NbTa2W3 (P2/m)
functional: MACE-MPA-0 (machine-learned potential)
bulk elastic modulus: 292 GPa

ordered Cs0.5Li0.5I (P4/nmm, #129)
functional: PBEsol
static relative permittivity: 8.1

LiSrN (P42/mmc)
functional: GW (G₀W₀@r²SCAN)
theoretical smallest valence-to-conduction band gap at the same k-point: 1.567 eV

LaPtZnAl2 (I4mm, #107), on the lattice of SrPtZnAl2
functional: r2SCAN
c-axis resistivity–mean free path product: 20.83 10⁻¹⁶ Ω m²

LiAgZnIn (F-43m, #216)
functional: HSE06
c44: 49.74 GPa
Poisson's ratio νH in the Hill approximation: 0.354

LuTi2Al2Ga2 (Imm2, #44)
functional: PBEsol
mean density of states in a window of roughly ±0.4 eV centred on EF: 0.839 states/eV per atom
GH: 68.67 GPa
aggregate Young's modulus Y (VRH): 169.2 GPa
ω_max(Γ) of the simulation cell: 383.9 cm-1
ΔH_mix relative to LuTi2Ga4 (I4/mmm) and LuTi2Al4 (I4/mmm): -2.063 meV/atom
Poisson's ratio νH in the Hill approximation: 0.232

GaPOS3 (P1, #1), +2.4% uniaxial strain along [001], other dimensions held
functional: GW (G₀W₀@HSE06)
theoretical energy band gap: 5.22 eV

ordered Sc0.75Al0.25N (I4/mmm, #139)
functional: PBEsol
theoretical energy band gap: 0.27 eV

BaSr2ZnSi2O8 (P-3m1), -1.5% biaxial strain in the (11-20) plane
functional: r2SCAN
remark: without LO-TO splitting
top zone-centre optical mode: 1035 cm-1

Fe3Ni2 (I4/mmm)
functional: PBEsol
mass density: 8.741 g cm⁻³
mean NN distance: 2.452 Å
average distance d_avg from Ni to the 8 nearest atoms: 2.466 Å

Ir2MgAl (P4/mmm)
functional: PET-OMat-S (machine-learned potential)
remark: without LO-TO splitting
top zone-centre optical mode: 380 cm-1

LaTi2Pd2 (Fmmm, #69)
functional: LDA
mean density of states in a window of roughly ±0.4 eV centred on EF: 1.131 states/eV per atom

Ti2Pd3 (C2/m, #12)
functional: LDA
mean density of states in a window of roughly ±0.2 eV centred on EF: 1.040 states/eV per atom

WMo2Co2 (I4mm, #107)
functional: PBEsol
net magnetization: 0.29 Bohr magnetons per atom

Hf2ZrSe4Te2 (P3m1, #156)
functional: rVV10
volume per atom: 27.7 Å3/atom

GaAl2BP4 (P3m1, #156), +1.5% biaxial strain in the (0001) plane
functional: PBEsol
length of lattice vector a: 3.735 Å
c lattice constant: 12.27 Å
mass density: 2.896 g cm⁻³
mean NN distance: 2.227 Å
smallest first-neighbour distance of phosphorus: 1.981 Å
maximum distance from P to its first-shell neighbors: 2.382 Å